Simulation summary

We ran PBEsol on NaBiS<sub>2</sub> (#65) (remark: doubtful: it includes the strain energy of another functional's geometry) and found that its energy of formation is -0.82 eV per atom.
We ran PBE on Pb<sub>2</sub>HfTiO<sub>6</sub> (#25) (remark: doubtful) and found that its hole mass (harmonic mean over directions) is 0.512 m_e.
We ran LDA on CaInNH2 (P-6m2) (at 1 GPa) and found that its calculated smallest direct gap is 0.576 eV.
When CuPb₂B₂O₆ (#166) (P = 12 GPa) is calculated with PBE, the volume is 10.8 Å³ per atom.
When K<sub>3</sub>MoBr<sub>6</sub> (#225) (in the unit cell of K<sub>3</sub>MoCl<sub>6</sub>) is calculated with PBEsol, the mean distance to the nearest neighbour is 2.775 Å and the mean distance from the Br site to its first shell of neighbours is 2.495 Å.
We ran WC on Fe<sub>8</sub>Co<sub>7</sub>Ni (#123) (under biaxial strain of +1% in the (001) plane, other dimensions fixed) and found that its density of states within about 0.4 eV of the Fermi level is 0.802 states/eV per atom, its spin polarisation near the Fermi level is -59.51 % and its largest spin moment on one atom is 2.863 μB.
We ran MACE-MPA-0 (machine-learned potential) on TiAlSc2O6 (R32) and found that its shear modulus (Hill average) is 45.15 GPa, its Young's modulus (Hill average) is 123.0 GPa, its elastic constant C11 is 265.1 GPa, its elastic constant C12 is 179.6 GPa, its elastic constant C13 is 89.87 GPa and its elastic constant C33 is 167.2 GPa.
When CdP2O6 (C2/m) is calculated with PBEsol, the mean electron mass is 0.36 electron masses.
When WSiC<sub>2</sub> (#160) is calculated with optB88-vdW, the density of states within about 0.2 eV of the Fermi level is 0.398 states/eV per atom and the mean Fermi velocity is 3.359 10⁵ m/s.
When IrMoO<sub>5</sub> (#38) is calculated with PBE, the density of states within about 0.2 eV of the Fermi level is 0.268 states/eV per atom.
When trigonal Te (+2.25% axial strain in the [1-100] direction) is calculated with PBEsol, the lowest optical phonon at the zone centre (negative if imaginary) is 80.18 cm⁻¹.
We ran PBE on Sn<sub>3</sub>P<sub>4</sub> (#176) and found that its elastic constant C44 is 13.35 GPa.
When AlIn<sub>3</sub>AsSb<sub>3</sub> (#160) is calculated with PET-OMat-S+D3(BJ) (machine-learned potential), the bulk modulus is 48 GPa.
When W<sub>3</sub>MoS<sub>4</sub>Se<sub>4</sub> (#156) (+2.4% axial strain in the [1-100] direction) is calculated with PET-OMat-S+D3(BJ) (machine-learned potential), the energy relative to the unstrained cell is 6.230 meV/atom and the uniaxial stress, positive in tension is 4.400 GPa.
We ran rev-vdW-DF2 on TiVCN (#160) (in the unit cell of TiNbCN) and found that its density of states within about 0.2 eV of the Fermi level is 0.519 states/eV per atom and its mean Fermi velocity is 3.550 10⁵ m/s.
We ran rev-vdW-DF2 on WMo3S4Te4 (P3m1) (-2.25% uniaxial strain along [11-20]) and found that its mean transverse strain is 0.436 %.